DFT results

formula & symmetry & case & theory & remark & result \\
\hline
MgSiO3 in the amorphous state & - & reaction Si-O + NH3 → Si-NH2 + H-O of one molecule with one Si-O bond, one representative bond, r = 1.61 Å, attacked atom Si (neighbors O ×4), leaving atom O (neighbors Si ×1, Mg ×3, angles to the bond 82°/99°/113°) & r2SCAN on r2SCAN+rVV10 geometries & barely checked against measurements; a learned potential made the glass; other bonds change too; probably about 0.2 eV too low, to judge by coupled cluster on molecules; the search is unsure in glasses with a metal; includes the molecule's move from another atom, where it may react more easily; the attacked bond doesn't fully break & barrier to reaction from the molecule's energetically most favourable state beside the bond 1.62 eV \\
electron-impact ion-pair formation from gas-phase GaH2(AsH3) producing GaH2⁻ and AsH3⁺ & - & - & r2SCAN-D4//ωB97X-D3(BJ) & not checked against measurements & 0 K thermochemical threshold energy 9.05 eV \\
C-type Y2O3 & - & V_O-V_O associate, charge -1, spin 1/2, about C2 symmetry, nucleus: Y with 5 O at 2.23 to 2.33 Å, 3.56 Å from the atom with the most spin, mean of 2 alike & r2SCAN on HSE06 geometries & - & Voronoi atomic spin population ρ -0.001 electrons \\
native oxide of tungsten, modeled as amorphous WO3 with 4.1 OH per nm² & - & H2O adsorbed on a full inhibitor layer of (dimethylamino)trimethylsilane (bound by SiMe3(NMe2) + H* → SiC3H9* + C2H7N; 2.7 per nm²), cell footprint 1.46 nm² & HSE06-D3(BJ)//r2SCAN+rVV10 & r2SCAN+rVV10 missed its lab check on layers' densities and losses; one patch of a glass that a learned potential made & molecular adsorption energy (negative if bound) -0.35 eV \\
amorphous InGaZnO4 (cooled at 3 K/ps) & - & O atom (bonded to 2 In and 1 Ga; 3.87 Å from the defect) at an O vacancy holding two H (charge 0; as two H on metals; the missing O was bonded to 2 In and 1 Zn; nearest metals In at 2.0 Å, In at 2.1 Å, Zn at 2.2 Å, Ga at 2.9 Å and Zn at 3.3 Å) & LAK on r2SCAN geometries & such values missed their lab check; a learned potential made the glass & ¹⁷O quadrupolar coupling constant C_Q 5.86 MHz \\
interstitial O2 in a-Ga2O3 & - & void-adjacent site whose q = 0 configuration is triplet O2 with neither O metal-bound & HSE06 (relaxed in HSE06) & a learned potential made the glass; not checked against measurements, and a related check on crystals missed; one site in one model & effective U parameter (correlation energy) -0.56 eV \\
beta-Si3N4 & P6_3/m & C_Si-P_Si associate, most stable configuration of each charge state & HSE06 hybrid DFT & its two charges lie on unlike sites or axes; not checked against measurements & transition level ε(1+/0) measured from the VBM 3.07 eV; d(ET − EV)/dp, +1/0 level 3 meV/GPa; pressure coefficient of EC − ε(+1/0) 11 meV/GPa \\
amorphous In-Ga-Zn oxide (In:Ga:Zn = 1:3:6) & - & O atom (of a hydroxyl; neighbours Zn at 2.04 Å (which has 5 O), Zn at 2.09 Å (4 O), In at 2.15 Å (6 O); H at 1.028 Å; 1.03 Å from the defect) at interstitial H (charge +1; as a hydroxyl; nearest metals Zn at 2.5 Å, Zn at 2.7 Å, In at 2.7 Å, Zn at 2.7 Å and Ga at 2.8 Å), 1 eV broadening, energy scale calibrated to ZnO's measured peak & r2SCAN with a full core hole & not checked against measurements; a learned potential made the glass; includes a lasting rearrangement of the glass & O K-edge XANES peak cross-section (only peak) 1.69 Mb \\
amorphous In-Ga-Zn-O (In:Ga:Zn = 10:1:1) & - & O atom (bonded to 3 In and 1 Zn at 2.12 to 2.28 Å), no defects, quench #3 & r2SCAN with semicore states & such values missed their lab check; a learned potential made the glass & ¹⁷O quadrupolar coupling constant C_Q -1.95 MHz \\
complex formation step NH3 + [Ir(NH3)(H2O)5]³⁺ ⇌ [Ir(NH3)2(H2O)4]³⁺ + H2O in aqueous medium & - & - & LC-ωPBE-D3(BJ)/SMD//B3LYP-D4 with no outer waters & the same calculation in ωB97M-V/SMD missed its lab check; the method's mean absolute error on like measurements is 8.8 log units & log₁₀ K_bind (25 °C) 15.8 \\
amorphous In-Ga-Zn-O (In:Ga:Zn = 2:2:1) & - & O atom (bonded to 2 In and 1 Ga; 3.32 Å from the defect) at interstitial H (charge -1; as a hydroxyl; nearest metals Zn at 2.5 Å, In at 2.6 Å, In at 2.6 Å, Zn at 2.9 Å and Ga at 3.0 Å) & HSE06 on r2SCAN geometries & such values missed their lab check; a learned potential made the glass; metals trap two of the electrons, and in HSE06 such forms are almost never as stable as charge +1; includes a lasting rearrangement of the glass & ¹⁷O quadrupolar coupling constant C_Q 6.22 MHz \\
CH2CO on Ir(211) & - & - & detailed balance with unit sticking on RPBE//rev-vdW-DF2 & the same calculation in rev-vdW-DF2 missed its lab check on binding energies & log10(k_des/s⁻¹) at 200 °C 1.0; log10(k_des/s⁻¹) at 300 °C 3.7; log10(k_des/s⁻¹) at 400 °C 5.6 \\
aqueous cleavage of the Si-O bond of Si(OH)3-OB(OH)3⁻ (a cluster model of borosilicate glass) by acid hydrolysis with H3O⁺ & - & associative pathway, 3 additional explicit waters, etchant concentration 1 mol/L & PBE0-D3(BJ)/SMD//B3LYP-D4 & this method missed its lab check & activation free energy at 25 °C (largest rise from the reactants or any earlier minimum) 65.2 kJ/mol; log10 of the per-bond transition state theory rate in s⁻¹ at 25 °C in 1 M etchant 1.4 \\
the gas-phase dissociative ionization e⁻ + AlCl2(OSiH3) → AlCl(OSiH3)⁺ + Cl + 2 e⁻ & - & - & PBE0-D3(BJ)//ωB97X-D3(BJ) & not checked against measurements & 0 K thermochemical threshold energy 12.43 eV \\
α-cristobalite SiO2(101) with 4.9 single silanols per nm² & - & C atom (in C5H9N2, which has no bond to the surface; bonded to 3 H and N; one of 2 alike) of reacted 1,3-dimethylimidazol-2-ylidene (turned into C5H9N2 (with H from the slab, with no bond to the surface)), coverage 0.61 per nm² & r2SCAN ΔSCF on r2SCAN+rVV10 geometries & not checked against measurements; other products may be lower & core-level C 1s binding-energy shift (relative to C bonded to 3 H and N in gaseous IMe) 0.71 eV; initial-state part of the C 1s shift (relative to C bonded to 3 H and N in gaseous IMe) 1.43 eV; final-state (screening) part of the C 1s shift (relative to C bonded to 3 H and N in gaseous IMe) -0.72 eV \\
α-Al2O3 & R-3c & F_O-H_i associate, most stable configuration of each charge state & HSE06 hybrid DFT & the pair may not be bound; not checked against measurements & minimum principal component of the elastic dipole tensor, charge state +2, Fermi level at the valence band maximum (positive for expansion) 2.3 eV; middle eigenvalue of the elastic dipole tensor, charge state +2, EF at the valence band maximum (positive for lattice expansion) 3.7 eV; P_max(q = +2, EF = E_VBM), largest eigenvalue of the elastic dipole tensor (positive = expansion) 26.4 eV \\
perovskite-type SrTiO3/BaZrO3 superlattice with (001) interfaces & - & 3 cation layers alternating with 1, unstressed Pc phase & r2SCAN+rVV10 & not checked against measurements & CN_eff(Ba) 10.6; maximum Ba displacement from the ideal position 0.18 angstrom; average Ti–ligand bond length 1.944 angstrom; shortest Ti bond length 1.868 angstrom; CN_eff(Ti) 5.4; maximum Ti displacement from the ideal position 0.22 angstrom \\
the reaction SiFN(CH3)2* → N(CH3)2* + SiF* on Si-terminated CoSi2(111) & - & - & harmonic transition-state theory on RPBE//rev-vdW-DF2 & - & log10 of the forward rate constant in s⁻¹ at 200 °C 10.3; log10 of the forward rate constant in s⁻¹ at 300 °C 10.7; log10 of the forward rate constant in s⁻¹ at 400 °C 11.1; log10 of the site-normalized backward rate constant in s⁻¹ at unit coverages, 300 °C 10.7 \\
hexagonal GaN & - & B_Ga-N_i associate, charge +2, spin 1/2, about Cs symmetry, nucleus: Ga with 4 N at 1.93 to 1.95 Å, 4.98 Å from the atom with the most spin & DD-PBE0 on HSE06 geometries & the isotropic part lacks core polarization & gallium-69 contact hyperfine constant 7.48 MHz; dipolar hyperfine coupling T(⁶⁹Ga) (A∥ = A_iso + 2T) 0.66 MHz \\
P21/c ZrO2 with 9.38% of the cations replaced by Ce & - & cell and ions relaxed to zero stress, single Zr29Ce3O64 SQS cell & r2SCAN meta-GGA & not checked against measurements & ⟨ε∞⟩ 5.01 \\
[Fe(C2H5O7P2)(OH)(H2O)3]- in aqueous media & - & octahedral, sextet, ligand bound by 2 phosphoryl O, protonated at alcohol O and phosphoryl O; ligand, in any protonation state: 1-hydroxyethane-1,1-diphosphonate & ωB97M-V/SMD//B3LYP-D4 with no outer waters & - & IAO charge on Fe 1.89 e; intrinsic atomic orbital charge on the 1-hydroxyethane-1,1-diphosphonate ligand -2.44 e; mean IAO charge of the aqua ligands 0.07 e; IAO charge on the hydroxide ligand -0.64 e; q_IAO(most positive H) 0.436 e; spin density condensed to the iron atom 4.30 \\
reaction Mo(acac)3(g) + 4 chd(g) → Mo(s) + 7/2 cyclo[CH2CH2CH2CH2CHCH](g) + 3 CH3CCC(CH3)O(g) + 3 CO(g) & - & acac: acetylacetonate, chd: 1,3-cyclohexadiene & ωB97M-V with measured sublimation enthalpies & this method missed its lab check & heat of reaction at 298 K (ΔH) 5.25 eV \\
gas-phase reaction WO2Cl → WOCl + O & - & - & ωB97M(2)//PBE0-D3(BJ) & not checked against measurements & heat of reaction, ΔH, at 298 K 693.8 kJ/mol \\
fivefold site of ScF3(100) & - & ligand transfer F* + AlCl(CH3)2 → CH3* + AlFCl(CH3), which hands CH3 to a top Sc atom (originally bonded to 5 F), simulation cell with a 1.62 nm² cross-section parallel to the surface & transition-state theory on r2SCAN+rVV10 & this method missed its lab check on barriers; a higher saddle may lie on the way; a lower path may exist; the barrier may be largely the molecule's release from another site; the products lie above the transition state & lg(k/s⁻¹) at 150 °C, reactant already adsorbed 2.7; lg(k/s⁻¹) at 250 °C, reactant already adsorbed 4.3; lg(k/s⁻¹) at 350 °C, reactant already adsorbed 5.4 \\